First-principles data

Formula  Symmetry  Case  Method  Remark  Average displacement of first-nearest-neighbor atoms away from the defect site [Å]  Greatest distance moved by any host atom [Å]
Ag2AuGaF6  C2/m  neutral missing F atom (v_F) (2-fold site), 30-atom cell  r2SCAN meta-GGA  -  -0.069  0.324
FrRbMnF6  F-43m  neutral missing Fr atom (v_Fr), 36-atom cell  r2SCAN meta-GGA  -  0.044  0.051
Pb6Se5Te  C2/m  neutral Se vacancy (site 1 of 3), 36-atom cell  r2SCAN meta-GGA  -  -0.020  0.075
ZrRhAs  F-43m  neutral As-on-Rh antisite defect (As_Rh), 24-atom cell  DFT (PBEsol)  -  0.077  0.360
HfZr2VTe8  P2/m  neutral missing Te atom (Va_Te) (site 2 of 4), 24-atom cell  r2SCAN+D3(BJ)  -  0.056  0.154
NbRhNi4  F-43m  neutral Rh-on-Nb antisite defect (Rh_Nb), 24-atom cell  r2SCAN meta-GGA  -  -0.004  0.005
Rb2K2OBr2  I4/mmm  neutral K-on-Rb antisite, 35-atom cell  r2SCAN meta-GGA  -  -0.056  0.109
In2NP  Cm  neutral missing In atom (v_In) (site 1 of 6), 36-atom cell  r2SCAN meta-GGA  -  -0.314  0.733
Ti2FeAl3  P63/mmc  neutral missing Al atom (v_Al), 36-atom cell  r2SCAN meta-GGA  doubtful  -0.038  0.204
PdCuP2O7  C2  neutral missing O atom (v_O) (site 4 of 4), 33-atom cell  DFT (PBEsol)  not the ground state  -0.235  0.713
Sc10Ga3Sb3  P-62m  neutral Sb vacancy, 32-atom cell  r2SCAN meta-GGA  -  -0.042  0.090
Hf2TaAu  P4/mmm  neutral Ta-on-Hf antisite defect (Ta_Hf), 32-atom cell  r2SCAN meta-GGA  -  -0.037  0.074
Sr4PbSe5  I4/m  neutral Sr vacancy, 30-atom cell  HSE06 hybrid DFT  -  0.162  0.477
ordered In0.5Ga0.25Al0.25Sb  P-4m2  neutral In-on-Ga antisite defect (In_Ga), 32-atom cell  r2SCAN meta-GGA  -  0.124  0.126
NaAu3HfTe4  P-43m  neutral Hf-on-Na antisite, 36-atom cell  r2SCAN meta-GGA  -  -0.231  0.231
Ga6TeSe5  P3m1  neutral missing Ga atom (v_Ga) (site 5 of 6), 36-atom cell  r2SCAN+D3(BJ)  -  -0.659  2.122
Sn5Ge2Si5  P3m1  neutral Si-on-Ge antisite defect (Si_Ge) (site 2 of 2), 36-atom cell  r2SCAN meta-GGA  -  -0.036  0.039
Be2ZnTe3  Cc  neutral Be-on-Zn antisite defect (Be_Zn), 36-atom cell  r2SCAN meta-GGA  -  -0.135  0.139
MgSc2Au  P4/mmm  neutral missing Sc atom (v_Sc), 32-atom cell  r2SCAN meta-GGA  -  -0.064  0.624
W2V2S7Se  P3m1  neutral V vacancy (next to 6 S), 36-atom cell  r2SCAN+D3(BJ)  -  0.388  1.011
ordered Sn0.5Ge0.5Sb2Te4  Pm  neutral missing Te atom (v_Te) (site 2 of 8), 28-atom cell  r2SCAN+D3(BJ)  -  -0.103  0.423
Mn2IrRhCo2Al2  P-4m2  neutral Mn-on-Rh antisite defect (Mn_Rh), 32-atom cell  DFT (PBEsol)  doubtful  -0.033  0.098
NaSr2Ta3O9  P-3m1  neutral Na-on-Ta antisite defect (Na_Ta) (site 1 of 2), 45-atom cell  r2SCAN meta-GGA  -  0.152  0.413
BaMg2AuZn  I4mm  neutral Ba-on-Mg antisite defect (Ba_Mg), 25-atom cell  r2SCAN meta-GGA  -  0.224  0.267
Ca3Au2Zn2Sb4  P-3m1  neutral Sb-on-Zn antisite defect (Sb_Zn), 44-atom cell  r2SCAN meta-GGA  -  0.234  0.770
YScAs2O8  I-4m2  neutral missing As atom (v_As) (site 1 of 2), 36-atom cell  r2SCAN meta-GGA  -  0.065  0.235
MgCdZnSe3  Cm  neutral Se vacancy (next to 2 Cd, 1 Mg and 1 Zn), 36-atom cell  r2SCAN meta-GGA  -  -0.243  0.714
TiTaCo4Pt2  Pmm2  neutral Co vacancy (site 4 of 4), 32-atom cell  r2SCAN meta-GGA  doubtful  0.009  0.084
Pt2GeSi2  P-1  neutral Pt vacancy (9-fold site), 30-atom cell  r2SCAN meta-GGA  -  -0.115  0.955
Cd3HgSe2Te2  Amm2  neutral Se vacancy (next to 2 Cd and 2 Hg), 32-atom cell  r2SCAN meta-GGA  -  -0.099  1.946
TiCuAl  P-6m2  neutral Cu-on-Al antisite defect (Cu_Al), 36-atom cell  r2SCAN meta-GGA  -  0.001  0.069
ordered Hf0.875Ti0.125C  C2/m  neutral Ti-on-Hf antisite defect (Ti_Hf) (site 1 of 4), 32-atom cell  r2SCAN meta-GGA  -  -0.038  0.044